{"compound": "Ni9PdSn2", "space_group": "P4/mmm", "method": "PBEsol", "enthalpy of formation [eV per atom]": -0.12}
{"compound": "Rb2ScRuO6", "space_group": "Fm-3m", "method": "LDA", "enthalpy of formation [eV per atom]": -2.12}
{"compound": "In2CuO4", "space_group": "I4/mmm", "method": "PBEsol", "enthalpy of formation [eV per atom]": -1.16}
{"compound": "RhCo", "space_group": "C2/m", "method": "PBEsol", "enthalpy of formation [eV per atom]": 0.08}